First-principles data

r²SCAN predicts that a vacant O site near the interface of SiO2 on both polar faces of GaN (4.1 Å into the amorphous SiO2 from interface 2, the N face, (000-1), of GaN against SiO2, at a site bonded to 2 Si) (remark: one site in one model; a metastable level in HSE06; the same calculation in HSE06 missed its lab check) has a +2/+1 trap level above the GaN valence band edge of 0.38 eV and a +1/0 trap level above the GaN valence band edge of 0.34 eV. TASK predicts that V_N near the interface of coherently strained Al0.25Ga0.75N on GaN(0001) (1.6 Å into the GaN from interface 1, the Ga face, (0001), of GaN against Al0.25Ga0.75N) (remark: one site in one model; one charge is only metastable; the same calculation in HSE06 missed its lab check) has a +3/+1 trap level above the GaN valence band edge of -0.05 eV and a +2/+1 trap level above the GaN valence band edge of -0.13 eV. HSE predicts that a Ga vacancy near the interface of Al2O3 on GaN(0001) (0.8 Å into the GaN from interface 1, the Ga face, (0001), of GaN against Al2O3, at a site bonded to 3 N + 1 O) (remark: one site in one model; a metastable level; a broken-symmetry spin state; this method missed its lab check) has a 0/-1 trap level above the GaN valence band edge of 1.13 eV, an energy from the 0/-1 defect transition level up to the GaN CBM of 2.08 eV, a (0/-1) charge transition level above the a-Al2O3 VBM of 1.55 eV and a (0/-1) charge transition level below the CBM of amorphous Al2O3 of 3.89 eV. r²SCAN predicts that a vacant N site near the interface of Si3N4 on both polar faces of GaN (5.5 Å into the amorphous Si3N4 from interface 1, the Ga face, (0001), of GaN against Si3N4, at a site bonded to 3 Si) (remark: one site in one model; includes a wider rearrangement of the stack; the defect moves or rebonds away from this site; not converged with the cell's size; the same calculation in HSE06 missed its lab check) has a +1/-1 trap level above the GaN valence band edge of 1.86 eV.